With DFT-PBEsol, we obtain for Cu3Ti5 (space group Im-3m) a bulk modulus B of 136 GPa. With B3PW91, we obtain for CuYTe2 (space group P-3m1) a V/N of 26 Å3/atom.